At the B3LYP-D4/C-PCM level, the third transition state in the aqueous cleavage of the Si-N bond of Si(NHSiH3)2(OH)-NHSiH3 (a cluster model of silicon nitride) by water (helped by F⁻) (3 further explicit waters, etchant at 1 mol/L, associative path; at this point: Si-N breaks) shows a Si-N distance (bond to the leaving group) of 2.431 Å and a magnitude of the imaginary frequency of 100 cm-1.

According to B2GP-PLYP-D3(BJ)//ωB97X-D3(BJ), CF3CFC(O)CF2CF3⁻ formation through loss of neutral CF3 in DEA to gaseous C6F12O (parent molecule: perfluoro(2-methyl-3-pentanone)) (remark: not checked against measurements) has a thermochemical threshold energy at 0 K of -0.08 eV.

According to optB86b-vdW on r2SCAN geometries, vacancy-mediated hafnium diffusion in copper dialuminide (space group I4/mcm) (on the Al sublattice, in a pair with one Al vacancy) (remark: not checked against measurements; activation energies built on it missed their lab check) has a migration barrier (within the (110) plane) of 1.58 eV, a upper bound on the migration barrier (in all three dimensions) of 2.76 eV and a top of the highest hop in which the guest moves (above the lowest guest-vacancy pair) of 1.57 eV.

At the hybrid DFT (HSE06) level, Sc,F-codoped polar orthorhombic ZrO2 (Pca2₁) with Sc on 12.5% of cation sites and F on 6.25% of anion sites (fully relaxed (zero stress), one Zr28Sc4O60F4 SQS realization, single ferroelectric domain, Voigt axes 1 ∥ long lattice vector and 3 ∥ P counted from fluorite) (remark: not checked against measurements) shows a piezoelectric constant d33 of -1.1 pm/V, a piezoelectric constant d31 of -4.2 pm/V, a piezoelectric constant d32 of -2.5 pm/V, a piezoelectric constant d15 of -4.7 pm/V, a piezoelectric constant d24 of 5.9 pm/V and a piezoelectric constant d33,f of a clamped film (along c) of -2.95 pm/V.

At the PBE0-D3(BJ) level, gaseous GeI3 shows a Ge-I distance (centre to ligand) of 2.536 Å, an intrinsic atomic orbital charge on the central Ge of 0.27 e and a Bader charge on the central Ge of 0.84 e.

At the r2SCAN + Landauer transport level, the N-terminated rock-salt TiN(111) / L12 Al3Sc(111) junction (listed from the bottom up, matched at 4:1 surface cells, strained by up to 1.8%, close-packed rows parallel) (remark: this method missed its lab check on sharp joins of pure metals; an idealized interface) shows a specific resistance of 2.64 fΩ m², a mean electron reflection probability (incident from the lower TiN) of 80.7 %, a mean electron reflection probability (incident from the upper Al3Sc) of 53.6 % and a Landauer conductance per area of 0.2543 ×10¹⁵ S/m².

According to optB86b-vdW on r2SCAN geometries, vacancy-mediated gold diffusion in TiAlN2 (space group I41/amd) (ordered-alloy cell, substitutional defect at N as a complex with a N monovacancy) (remark: the same calculation in r2SCAN missed its lab check) has an activation energy of diffusion at a fixed vacancy concentration of 2.48 eV.

At the DFT (r2SCAN) level, osmium monosilicide (space group Pm-3m) (remark: not checked against measurements; uses lower magnetic states in which it wasn't relaxed) shows a Schottky defect formation energy per formula unit (defects far apart) of 1.78 eV, an antisite pair formation energy (defects far apart) of 7.36 eV, a Os Frenkel pair formation energy (defects far apart) of 9.84 eV and a Si Frenkel pair formation energy (defects far apart) of 7.68 eV.

According to DFT (r2SCAN), a Zn atom (bonded to 4 O; 2.07 Å from the defect) at an O vacancy (charge +2; the missing O was bonded to 1 In, 1 Ga and 2 Zn; nearest metals Zn at 2.1 Å, In at 2.2 Å, Zn at 2.3 Å, Ga at 2.6 Å and Ga at 3.6 Å) in amorphous InGaZnO4 quenched at 3 K/ps (remark: such values missed their lab check; a learned potential made the glass; includes a lasting rearrangement of the glass) has a quadrupole coupling C_Q of ⁶⁷Zn of -22.2 MHz and a field-gradient asymmetry η of 0.59.

According to hybrid DFT (HSE06), a carbon divacancy in 4H-silicon carbide (ground-state structure at each charge state q) (remark: not checked against measurements) has a change in formation energy at a hydrostatic volume change of -1.5% (charge +1, Fermi level at the valence band top) of -74 meV, a change in formation energy at a hydrostatic volume change of +1.5% (charge +1, Fermi level at the valence band top) of 53 meV, a change in formation energy at -2% biaxial strain in the (001) plane (charge +1, Fermi level at the valence band top) of -659 meV, a change in formation energy at +2% biaxial strain in the (001) plane (charge +1, Fermi level at the valence band top) of 551 meV, a change in formation energy at -1% strain under uniaxial stress along [100] in the most favourable orientation (charge +1, Fermi level at the valence band top) of -139 meV and a change in formation energy at +1% strain under uniaxial stress along [100] in the most favourable orientation (charge +1, Fermi level at the valence band top) of 14 meV.

At the r2SCAN-D4//ωB97X-D3(BJ) level, the gas-phase dissociative ionization e⁻ + SiH2MeCl → SiH2Cl + CH3⁺ + 2 e⁻ (remark: not checked against measurements) shows a thermochemical threshold energy at 0 K of 13.72 eV.

At the r2SCAN+rVV10 level, one Ar atom in a-Si3N4 (in a ring of 6 Si and 6 N atoms at the bottleneck of a single cell, with a closest contact of 2.13 Å (Ar–Si), centered 1.08 Å from the nearest atom in the unperturbed amorphous structure) (remark: not checked against measurements; a learned potential made the glass; bonds of the glass change) shows a barrier to permeation (highest point of the easiest path through the glass, relative to the free gas) of 7.15 eV, a barrier to diffusion (highest point of the easiest path through the glass, relative to the lowest site) of 6.19 eV and a zero-point correction to the barrier to permeation of 0.04 eV.

According to r2SCAN+rVV10, HfCl4 adsorbed on a full inhibitor layer of (dimethylamino)trimethylsilane (bound by SiMe3(NMe2) + H* → SiC3H9* + C2H7N; 3.4 per nm²) on amorphous TiO2 with 4.1 OH/nm² (1.46 nm² of surface per supercell) (remark: it binds more strongly between the inhibitors; one patch of a glass that a learned potential made) has a shortest distance from the molecule's Cl to an inhibitor's H of 2.83 Å, a height of the precursor's Hf above the undisturbed layer's top heavy atom of 1.0 Å and a net Bader charge of the adsorbed molecule of 0.00 e.

At the B2GP-PLYP-D3(BJ)//ωB97X-D3(BJ) level, the gas-phase dissociation Ir(NMe2) → Ir + NMe2 (remark: not checked against measurements) shows a bond dissociation energy at 0 K of 2.94 eV.

At the DFT (r2SCAN) level, an O atom (bonded to 2 In and 2 Zn; 2.80 Å from the defect) at an O vacancy holding one H (charge +1; as H on metal; the missing O was bonded to 2 In and 2 Zn; nearest metals In at 2.1 Å, Zn at 2.2 Å, Zn at 2.6 Å, In at 2.6 Å and Zn at 3.3 Å) in non-crystalline In-Zn oxide of metal composition In:Zn = 2:1 (remark: such values missed their lab check; a learned potential made the glass) shows a quadrupole coupling C_Q of ¹⁷O of -2.50 MHz and a field-gradient asymmetry η of 0.71.

According to r2SCAN+rVV10, the etch step (*Si)(*SiH)2SiH + HCl(g) → (*Si)(*SiH)2SiCl + H2(g) (HCl replacing H) on Si(110), with one H on each top Si atom (1.25 nm² cell) has a Si-Cl distance at the transition state (a bond that the reaction forms) of 2.59 Å, a H-H distance at the transition state (a bond that the reaction forms) of 0.87 Å, a Cl-H distance at the transition state (a bond that the reaction breaks) of 1.78 Å, a Si-H distance at the transition state (a bond that the reaction breaks) of 1.76 Å and a lower bound on the transition state's imaginary frequency of 681 cm-1.

At the optB88-vdW//rev-vdW-DF2 level, the Langmuir–Hinshelwood reaction of Ta(NH)Br2* with H* yielding Ta(NH)Br* and HBr* on N-terminated epsilon-TaN(10-11) (remark: the same calculation in rev-vdW-DF2 missed its lab check; a much lower path may exist; only an estimate, as no saddle converged) shows an activation barrier from the separately adsorbed reactants of 3.80 eV.

At the detailed balance with unit sticking on RPBE//rev-vdW-DF2 level, C2H4 adsorbed on the Ru(10-15) surface (remark: the same calculation in rev-vdW-DF2 missed its lab check on binding energies) shows a log10 of the desorption rate constant in s⁻¹ (200 °C) of 5.1, a log10 of the desorption rate constant in s⁻¹ (300 °C) of 7.0 and a log10 of the desorption rate constant in s⁻¹ (400 °C) of 8.4.

According to LAK on r2SCAN geometries, an O atom (bonded to 2 Ga and 1 Zn; 2.36 Å from the defect) at an O vacancy (charge +2; the missing O was bonded to 3 Ga and 1 Zn; nearest metals Ga at 1.9 Å, Zn at 2.4 Å, Ga at 2.4 Å, Ga at 2.5 Å and Ga at 3.2 Å) in non-crystalline Ga-Zn oxide of metal composition Ga:Zn = 5:1 (remark: such values missed their lab check; a learned potential made the glass) has a quadrupole coupling C_Q of ¹⁷O of 4.74 MHz.

At the B2GP-PLYP-D3(BJ)//ωB97X-D3(BJ) level, the gas-phase dissociative ionization e⁻ + BMe(PH3) → BMe + PH3⁺ + 2 e⁻ (remark: not checked against measurements; a ground state's spin is unsure) shows a thermochemical threshold energy at 0 K of 9.93 eV.

According to HSE06 on r2SCAN geometries, a Ga atom (bonded to 5 O at 1.85 to 2.07 Å) (the lower in coupling of 2 such) in amorphous In-Ga oxide (In:Ga = 1:5) (defect-free, quenched sample 1) (remark: such values missed their lab check; a learned potential made the glass) has a quadrupole coupling C_Q of ⁷¹Ga of -22.8 MHz.

According to optB88-vdW//rev-vdW-DF2, the reaction CH3CH2CH3* → CH3CH2CH2* + H* on Si-terminated C49-TiSi2(021) (axes a < c < b) (remark: not checked against measurements) has a reaction energy (each species adsorbed separately) of -0.44 eV.

According to ωB97M(2)//PBE0-D3(BJ), the gas-phase reaction BiH2(NMe2) → BiH + HNMe2 (remark: not checked against measurements; spin-orbit coupling is treated only roughly) has a reaction enthalpy at 298 K of -16.8 kJ/mol.

At the BEEF-vdW on rev-vdW-DF2 geometries level, an ordered monolayer of the thiol C8H18S (R-SH → RS* + ½ H2, R = octyl) on adsorbate-free Ir(111) surface (3.93 molecules/nm², 1 per cell) (remark: not checked against measurements) shows a work function of the uncoated surface of 5.72 eV.

At the HISS level, N_O point defect close to the interface of amorphous Al2O3 on amorphous InGaZnO4 (6.5 Å into the a-InGaZnO4 from interface 1) (remark: one site in one model; includes a wider rearrangement of the stack; the same calculation in HSE06 missed its lab check) shows a transition level above valence band of amorphous InGaZnO4 (+4/+3) of 1.13 eV and a transition level above valence band of amorphous InGaZnO4 (+3/+2) of 2.51 eV.

At the LAK on r2SCAN geometries level, the O atom (of those within 4 Å) whose 1s level changes most at an O vacancy holding one H (charge -1; with two electrons trapped on metals) in a-In–Ga–Zn–O with cation ratio In:Ga:Zn = 1:3:2 (remark: such values missed their lab check; a learned potential made the glass; some sites may ionize in a larger cell; some sites aren't minima in HSE06; some sites include a lasting rearrangement of the glass; most sites are probably less stable than at charge +1) shows a size of the quadrupole coupling C_Q of ¹⁷O (mean over 17 sites) of 3.85 MHz, a size of the quadrupole coupling C_Q of ¹⁷O (lowest of 17 sites) of 2.07 MHz, a size of the quadrupole coupling C_Q of ¹⁷O (highest of 17 sites) of 5.94 MHz and a scatter (1σ) of the size of the quadrupole coupling C_Q of ¹⁷O (over 17 sites) of 1.05 MHz.

According to r2SCAN ΔSCF on HSE06 geometries, an O atom (bonded to 3 Al at 1.74 to 1.99 Å; 2.5 Å from the defect's centre; 5.3 Å into the amorphous Al2O3 from the interface) at an O vacancy (charge +2; 5.2 Å into the amorphous Al2O3 from the interface) in a stack of amorphous Al2O3/amorphous InGa3Zn2O8 heterostructure (remark: atoms' shifts narrowly missed their lab check; one small model of the interface) has a core-level O 1s binding-energy shift (relative to the same atom without the defect) of 0.96 eV.

According to ωB97M-V//ωB97X-D3(BJ), the gas-phase ion-pair formation e⁻ + SnMeF3 → SnF3⁻ + CH3⁺ + e⁻ (remark: not checked against measurements) has a thermochemical threshold energy at 0 K of 8.65 eV.

According to DFT (r2SCAN), Hf on In's site with added H near the interface of amorphous Al2O3 on bixbyite In2O3(001) (3.7 Å into the bixbyite In2O3 from interface 1) (remark: one site in one model; not checked against measurements) has a binding energy (positive if bound) relative to a free H atom (Fermi level at the VBM of bixbyite In2O3) of 3.78 eV, a binding energy (positive if bound) relative to a free H atom (Fermi level at mid-gap of bixbyite In2O3) of 2.95 eV and a binding energy (positive if bound) relative to a free H atom (Fermi level at the CBM of bixbyite In2O3) of 2.11 eV.

According to r2SCAN+rVV10, the added Co atom (originally bonded to 3 Co) carrying 2 Cl and 1 CO on Co(0001) slab with an adatom (periodic surface cell, 1.31 nm² in area) (remark: a state may be metastable) has a Bader charge of the Co atom of 0.58 e, a total Bader charge of the ligands of -1.82 e, an outward displacement of the Co atom of 0.08 Å, a length of the Co atom's shortest bond to the surface of 2.25 Å and a number of the Co atom's remaining bonds to the surface of 4.

At the r2SCAN-D4//ωB97X-D3(BJ) level, the gas-phase dissociative ionization e⁻ + IrH(PF3)2 → IrH(PF3) + PF3⁺ + 2 e⁻ (remark: not checked against measurements) shows a thermochemical threshold energy at 0 K of 13.17 eV.

At the transition-state theory on r2SCAN+rVV10 level, the reaction O-Hf(OMe)3* + H2O → O-Hf(OH)(OMe)2* + MeOH (co-reactant's ligand exchange; following O-H* + Hf(OMe)4 → O-Hf(OMe)3* + MeOH; the grafted Hf is bonded to one O and one OH of the surface) on SiO2(101) surface (α-cristobalite) bearing 4.9 OH/nm² as single silanols (slab model with a 1.63 nm² lateral cell) (remark: this method missed its lab check on barriers; the products lie above the transition state) shows a log10 of the rate constant of crossing the barrier in s⁻¹ (from the adsorbed state, 100 °C) of 9.1, a log10 of the rate constant of crossing the barrier in s⁻¹ (from the adsorbed state, 200 °C) of 9.8, a log10 of the rate constant of crossing the barrier in s⁻¹ (from the adsorbed state, 300 °C) of 10.2 and a log10 of the rate constant of crossing the barrier in s⁻¹ (from the adsorbed state, 400 °C) of 10.5.